Simulation summary

Crystal & Space group & System & Functional & Remark & Result \\
\hline
Sc4IrCu2Al & R-3m & Ta substituting for Sc (next to 3 Al, 4 Cu, 1 Ir and 6 Sc), 1 in 16 & r2SCAN+SOC & - & near-Fermi-level density of states (DOS, window half-width ≈ 0.4 eV) 0.560 states/eV per atom \\
Sn$_3$Te$_4$ & R$\bar{3}$m & neutral neon in an interstitial position, 28 atoms/cell & HSE06 & doubtful & near-Fermi-level density of states (DOS, window half-width ≈ 0.4 eV) 0.425 states/eV per atom \\
Ag2Cu3 & Fmmm & - & OFR2 & - & near-Fermi-level density of states (DOS, window half-width ≈ 0.4 eV) 0.280 states/eV per atom \\
MgZr$_2$Pt$_2$ & P4/mbm & neutral missing platinum atom, 30 atoms/cell & r2SCAN+SOC & - & near-Fermi-level density of states (DOS, window half-width ≈ 0.4 eV) 0.667 states/eV per atom \\
Rh2AsBi & P21/c & neutral As-on-Bi antisite, 32-atom cell & r2SCAN+SOC & - & near-Fermi-level density of states (DOS, window half-width ≈ 0.4 eV) 0.531 states/eV per atom \\
V4Mo3 & R-3m & Mn substituting for V (site 1 of 2), 1 in 16 & TM & - & near-Fermi-level density of states (DOS, window half-width ≈ 0.4 eV) 0.841 states/eV per atom \\
hexagonal Ti$_3$Sn & - & - & HSE06 & - & near-Fermi-level density of states (DOS, window half-width ≈ 0.4 eV) 0.780 states/eV per atom \\
Ca$_4$Mn$_5$CuNi$_2$As$_8$ & Fmm2 & - & r2SCAN & - & near-Fermi-level density of states (DOS, window half-width ≈ 0.4 eV) 0.345 states/eV per atom; spin polarization near the Fermi level 7.63 %; largest on-site spin moment 4.026 μB; mixing energy relative to Ca$_2$Cu$_3$NiAs$_4$ and Ca$_2$Mn$_3$NiAs$_4$ in the P$\bar{4}$m2 structure -8.296 meV/atom \\
Mg$_{12}$PtIn$_3$ & P4/mmm & neutral interstitial platinum, 32 atoms/cell & r2SCAN-L & - & near-Fermi-level density of states (DOS, window half-width ≈ 0.4 eV) 0.399 states/eV per atom \\
Nb$_3$In & P4/mmm & substitutional gallium on the indium site, sublattice concentration 1/8 & r2SCAN & - & near-Fermi-level density of states (DOS, window half-width ≈ 0.4 eV) 0.619 states/eV per atom \\
infinite-layer SrCuO$_2$ & - & substitutional calcium on the strontium site, sublattice concentration 1/8 & optB88-vdW & - & near-Fermi-level density of states (DOS, window half-width ≈ 0.4 eV) 0.202 states/eV per atom \\
Ni2ZnAl2 & P4/mbm & neutral Ni-on-Zn antisite, 30-atom cell & BLYP & - & near-Fermi-level density of states (DOS, window half-width ≈ 0.4 eV) 0.312 states/eV per atom \\
RhPt$_3$Al$_4$ & R3 & substitutional zinc on the platinum site, sublattice concentration 1/12 & r2SCAN & - & near-Fermi-level density of states (DOS, window half-width ≈ 0.4 eV) 0.340 states/eV per atom \\
Ca$_2$PdIn & P4/mmm & neutral hydrogen in an interstitial position, 32 atoms/cell & HSEsol & - & near-Fermi-level density of states (DOS, window half-width ≈ 0.4 eV) 0.420 states/eV per atom \\
Sn$_2$SiGe$_2$ & Cm & - & TM & - & near-Fermi-level density of states (DOS, window half-width ≈ 0.4 eV) 0.088 states/eV per atom \\
Sc$_3$NbO & R$\bar{3}$m & substitutional bismuth on the niobium site, sublattice concentration 1/7 & HSE06 & - & near-Fermi-level density of states (DOS, window half-width ≈ 0.4 eV) 0.599 states/eV per atom \\
CaIrFeGe$_2$ & I$\bar{4}$m2 & substitutional scandium on the calcium site, sublattice concentration 1/5 & r2SCAN+rVV10 & - & near-Fermi-level density of states (DOS, window half-width ≈ 0.4 eV) 0.589 states/eV per atom; spin polarization near the Fermi level -10.89 %; net spin magnetic moment per cell 14.43 μB; largest on-site spin moment 2.867 μB \\
Hf$_4$Ti$_3$C$_2$N$_5$ & R3m & - & AM05 & - & near-Fermi-level density of states (DOS, window half-width ≈ 0.4 eV) 0.313 states/eV per atom \\
Sc$_6$Ga$_2$O & Fm$\bar{3}$m & neutral nitrogen in an interstitial position, 36 atoms/cell & r2SCAN+SOC & - & near-Fermi-level density of states (DOS, window half-width ≈ 0.4 eV) 0.866 states/eV per atom \\
Ag7In3 & P-1 & neutral Ag vacancy (site 1 of 4), 30-atom cell & HISS & - & near-Fermi-level density of states (DOS, window half-width ≈ 0.4 eV) 0.250 states/eV per atom \\
Pd$_2$InS$_3$ & P$\bar{3}$m1 & substitutional tin on the indium site, sublattice concentration 1/6 & HSE06 & doubtful: the cells may differ in a second way, such as a distortion that only some of them made, so their differences needn't come from the stated change & near-Fermi-level density of states (DOS, window half-width ≈ 0.4 eV) 0.225 states/eV per atom \\
RhAu$_2$Zn$_3$ & P4/mmm & neutral zinc on the gold site, 24 atoms/cell & PBEsol & - & near-Fermi-level density of states (DOS, window half-width ≈ 0.4 eV) 0.278 states/eV per atom \\
Sr8ZnBi5 & I-4 & neutral Bi interstitial, 28-atom cell & HSE06 & doubtful: a label or description may not fit the structure that was computed & near-Fermi-level density of states (DOS, window half-width ≈ 0.4 eV) 0.183 states/eV per atom \\
Ti$_2$MoPd & P4/mmm & substitutional hafnium on the molybdenum site, sublattice concentration 1/8 & r2SCAN+rVV10 & - & near-Fermi-level density of states (DOS, window half-width ≈ 0.4 eV) 0.713 states/eV per atom \\
Zn$_7$Ga$_3$ & P$\bar{1}$ & - & PBEsol & - & near-Fermi-level density of states (DOS, window half-width ≈ 0.4 eV) 0.272 states/eV per atom \\
LaY$_3$In$_2$ & Pmc2$_1$ & - & BEEF-vdW & - & near-Fermi-level density of states (DOS, window half-width ≈ 0.4 eV) 1.183 states/eV per atom \\
Ni5AuAgIn5 & Cm & Pt substituting for Ni (site 1 of 3), 1 in 15 & PBEsol & - & near-Fermi-level density of states (DOS, window half-width ≈ 0.4 eV) 0.485 states/eV per atom \\
Ir$_5$AuZn$_6$ & Immm & neutral missing iridium atom (site 1 of 3), 24 atoms/cell & r2SCAN & - & near-Fermi-level density of states (DOS, window half-width ≈ 0.4 eV) 0.488 states/eV per atom \\
NbMoO5 & P4/nmm & F substituting for O (next to 1 Nb), 1 in 20 & HSEsol & - & near-Fermi-level density of states (DOS, window half-width ≈ 0.4 eV) 0.273 states/eV per atom \\
nickel monoaluminide & I4$_1$/amd & substitutional platinum on the nickel site, sublattice concentration 1/18 & vdW-DF2 & - & near-Fermi-level density of states (DOS, window half-width ≈ 0.4 eV) 0.274 states/eV per atom \\
La$_2$ScIr$_4$Sb$_3$ & C222 & substitutional silver on the iridium site (site 1 of 3), sublattice concentration 1/12 & r2SCAN-L & - & near-Fermi-level density of states (DOS, window half-width ≈ 0.4 eV) 0.629 states/eV per atom \\
Sr$_4$YTe$_5$ & I4/m & neutral missing tellurium atom (next to 4 Sr and 2 Y), 30 atoms/cell & MS-B86bl & - & near-Fermi-level density of states (DOS, window half-width ≈ 0.4 eV) 0.370 states/eV per atom \\